DFT results

Crystal  System  Theory  Remark  Mean bond length of fluorine with 2 cation neighbours on the negatively polarised face [Å]  Mean Bader charge qB of fluorine with 2 cation neighbours at the negatively polarised face [e]  Mean bond length of oxygen with 2 cation neighbours on the negatively polarised face [Å]  Mean Bader charge qB of oxygen with 2 cation neighbours at the negatively polarised face [e]  Mean bond length of oxygen with 3 cation neighbours on the negatively polarised face [Å]  Mean Bader charge qB of oxygen with 3 cation neighbours at the negatively polarised face [e]
slab model of the orthorhombic Pca21 ZrO₂ (001) surface (free-standing, 4 cation layers)  polar direction c, 27 Å² surface cell with 1 F⁻ attached to the positive face and 1 O exchanged for F on the negative face  r2SCAN+rVV10  not checked against measurements  2.16  -0.77  1.99  -1.20  2.18  -1.35